| compound | system | functional | remark | result |
|---|---|---|---|---|
| gas-phase oxidative addition of CH4 to RhCl3 to form RhH(CH3)Cl3 | - | transition-state theory with Eckart tunneling on ωB97M-V//ωB97X-D3(BJ) | this method missed its lab check on rates; a ground state's spin is unsure; a lower saddle may exist; needs a change of spin, so may be far slower; may be far slower at low pressure; a path in another spin may be far faster | log10 of the triplet-channel high-pressure limiting rate coefficient in cm³ molecule⁻¹ s⁻¹ at 100 °C -30.5; log10 of the triplet-channel high-pressure limiting rate coefficient in cm³ molecule⁻¹ s⁻¹ at 200 °C -26.5; log10 of the triplet-channel high-pressure limiting rate coefficient in cm³ molecule⁻¹ s⁻¹ at 300 °C -24.0; log10 of the triplet-channel high-pressure limiting rate coefficient in cm³ molecule⁻¹ s⁻¹ at 400 °C -22.1 |
| reaction of RhClI2 with HI to form RhI3 and HCl in the gas phase | - | transition-state theory with Eckart tunneling on ωB97M-V//ωB97X-D3(BJ) | this method missed its lab check on rates; a ground state's spin is unsure; overstated, as the saddle lies below the reactants | log10 of the high-pressure-limit rate constant (cm³ molecule⁻¹ s⁻¹) at 100 °C -10.1; log10 of the high-pressure-limit rate constant (cm³ molecule⁻¹ s⁻¹) at 200 °C -10.8; log10 of the high-pressure-limit rate constant (cm³ molecule⁻¹ s⁻¹) at 300 °C -11.3; log10 of the high-pressure-limit rate constant (cm³ molecule⁻¹ s⁻¹) at 400 °C -11.6 |
| gas-phase addition Mo((CH3)3CN)2(N(CH3)2)2 + BH3 → MoH(BH2NC(CH3)3)((CH3)3CN)(N(CH3)2)2 | - | transition-state theory with Eckart tunneling on r2SCAN-D4//ωB97X-D3(BJ) | not checked against measurements; in ωB97M-V at 300 °C it's limited by collisions, so only an upper bound; overstated, as the saddle lies below the reactants; may be far slower at low pressure; the pair may be trapped as a complex | log10 of the high-pressure-limit rate constant (cm³ molecule⁻¹ s⁻¹) at 100 °C -9.2; log10 of the high-pressure-limit rate constant (cm³ molecule⁻¹ s⁻¹) at 200 °C -9.2; log10 of the high-pressure-limit rate constant (cm³ molecule⁻¹ s⁻¹) at 300 °C -9.1; log10 of the high-pressure-limit rate constant (cm³ molecule⁻¹ s⁻¹) at 400 °C -9.3 |
| ligand exchange Ni(acac)2 + SiCl4 → Ni(acac)Cl + SiCl3OC(CH3)(CHC(CH3)(O)) in the gas phase | acac: acetylacetonate | transition-state theory with Eckart tunneling on PW6B95-D3(BJ)//ωB97X-D3(BJ) | not checked against measurements; a ground state's spin is unsure; overstated, as the saddle lies below the reactants | log10 of the high-pressure-limit rate constant (cm³ molecule⁻¹ s⁻¹) at 100 °C -17.1; log10 of the high-pressure-limit rate constant (cm³ molecule⁻¹ s⁻¹) at 200 °C -16.8; log10 of the high-pressure-limit rate constant (cm³ molecule⁻¹ s⁻¹) at 300 °C -16.7; log10 of the high-pressure-limit rate constant (cm³ molecule⁻¹ s⁻¹) at 400 °C -16.5 |
| reaction of Ga(CH3)2(OH) with H2O to form Ga(CH3)(OH)2 and CH4 in the gas phase | - | transition-state theory with Eckart tunneling on ωB97M-V//ωB97X-D3(BJ) | this method missed its lab check on rates | log10 of the high-pressure-limit rate constant (cm³ molecule⁻¹ s⁻¹) at 100 °C -21.3; log10 of the high-pressure-limit rate constant (cm³ molecule⁻¹ s⁻¹) at 200 °C -19.8; log10 of the high-pressure-limit rate constant (cm³ molecule⁻¹ s⁻¹) at 300 °C -18.7; log10 of the high-pressure-limit rate constant (cm³ molecule⁻¹ s⁻¹) at 400 °C -17.9 |
| gas-phase ligand exchange Ru(EtCp)(dmpd) + AlCl3 → Ru(EtCp)Cl + Al(dmpd)Cl2 | dmpd: 2,4-dimethylpentadienyl | transition-state theory with Eckart tunneling on PBE0-D3(BJ)//ωB97X-D3(BJ) | not checked against measurements; in ωB97M-V at 300 °C it's limited by the products' separation, so only an upper bound; overstated, as the saddle lies below the reactants; the pair may be trapped as a complex | log10 of the high-pressure-limit rate constant (cm³ molecule⁻¹ s⁻¹) at 100 °C -29.6; log10 of the high-pressure-limit rate constant (cm³ molecule⁻¹ s⁻¹) at 200 °C -24.9; log10 of the high-pressure-limit rate constant (cm³ molecule⁻¹ s⁻¹) at 300 °C -21.9; log10 of the high-pressure-limit rate constant (cm³ molecule⁻¹ s⁻¹) at 400 °C -19.8 |
| gas-phase abstraction Ir(acac)(cod) + CH3 → Ir(cyclo[CH2CH2CHCHCH2CHCHCH])(acac) + CH4 | acac: acetylacetonate, cod: 1,5-cyclooctadiene | transition-state theory with Eckart tunneling on r2SCAN-D4//ωB97X-D3(BJ) | not checked against measurements | log10 of the high-pressure-limit rate constant (cm³ molecule⁻¹ s⁻¹) at 100 °C -15.1; log10 of the high-pressure-limit rate constant (cm³ molecule⁻¹ s⁻¹) at 200 °C -14.8; log10 of the high-pressure-limit rate constant (cm³ molecule⁻¹ s⁻¹) at 300 °C -14.5; log10 of the high-pressure-limit rate constant (cm³ molecule⁻¹ s⁻¹) at 400 °C -14.2 |
| gas-phase reaction Hf(CH3O)(MeCp)2(CH3) + SiH3NHSiH3 → Hf(N(SiH3)2)(CH3O)(MeCp)2 + CH4 | second reactant: a molecular model of an imide bridge; surface modeled: silicon nitride | transition-state theory with Eckart tunneling on PBE0-D3(BJ)//ωB97X-D3(BJ) | not checked against measurements | log10 of the high-pressure-limit rate constant (cm³ molecule⁻¹ s⁻¹) at 100 °C -26.7; log10 of the high-pressure-limit rate constant (cm³ molecule⁻¹ s⁻¹) at 200 °C -24.7; log10 of the high-pressure-limit rate constant (cm³ molecule⁻¹ s⁻¹) at 300 °C -23.3; log10 of the high-pressure-limit rate constant (cm³ molecule⁻¹ s⁻¹) at 400 °C -22.3 |
| gas-phase ligand exchange between WHCl5 and BH3 to form WH2Cl4 and BH2Cl | - | transition-state theory with Eckart tunneling on r2SCAN-D4//ωB97X-D3(BJ) (ωB97X-V for some structures) | not checked against measurements; in ωB97M-V at 300 °C it's limited by collisions, so only an upper bound; overstated, as the saddle lies below the reactants; another path may be far faster | log10 of the high-pressure-limit rate constant (cm³ molecule⁻¹ s⁻¹) at 100 °C -9.2; log10 of the high-pressure-limit rate constant (cm³ molecule⁻¹ s⁻¹) at 200 °C -9.2; log10 of the high-pressure-limit rate constant (cm³ molecule⁻¹ s⁻¹) at 300 °C -9.1; log10 of the high-pressure-limit rate constant (cm³ molecule⁻¹ s⁻¹) at 400 °C -9.2 |
| gas-phase ligand exchange between In(CH3)3 and SnCl4 to form In(CH3)2Cl and Sn(CH3)Cl3 | - | transition-state theory with Eckart tunneling on PBE0-D3(BJ)//ωB97X-D3(BJ) | not checked against measurements | log10 of the high-pressure-limit rate constant (cm³ molecule⁻¹ s⁻¹) at 100 °C -17.1; log10 of the high-pressure-limit rate constant (cm³ molecule⁻¹ s⁻¹) at 200 °C -16.7; log10 of the high-pressure-limit rate constant (cm³ molecule⁻¹ s⁻¹) at 300 °C -16.5; log10 of the high-pressure-limit rate constant (cm³ molecule⁻¹ s⁻¹) at 400 °C -16.2 |
| reaction of WH3F3 with H2 to form WH4F2 and HF in the gas phase | - | transition-state theory with Eckart tunneling on PBE0-D3(BJ)//ωB97X-D3(BJ) | the same calculation in ωB97M-V missed its lab check on rates | log10 of the high-pressure-limit rate constant (cm³ molecule⁻¹ s⁻¹) at 100 °C -27.6; log10 of the high-pressure-limit rate constant (cm³ molecule⁻¹ s⁻¹) at 200 °C -24.3; log10 of the high-pressure-limit rate constant (cm³ molecule⁻¹ s⁻¹) at 300 °C -22.2; log10 of the high-pressure-limit rate constant (cm³ molecule⁻¹ s⁻¹) at 400 °C -20.7 |
| insertion WOF4(g) + SiF2(g) → WO(SiF3)F3(g) | - | transition-state theory with Eckart tunneling on r2SCAN-D4//ωB97X-D3(BJ) | the same calculation in ωB97M-V missed its lab check on rates; overstated, as the saddle lies below the reactants; may be far slower at low pressure | log10 of the high-pressure-limit rate constant (cm³ molecule⁻¹ s⁻¹) at 100 °C -12.2; log10 of the high-pressure-limit rate constant (cm³ molecule⁻¹ s⁻¹) at 200 °C -12.6; log10 of the high-pressure-limit rate constant (cm³ molecule⁻¹ s⁻¹) at 300 °C -12.9; log10 of the high-pressure-limit rate constant (cm³ molecule⁻¹ s⁻¹) at 400 °C -13.0 |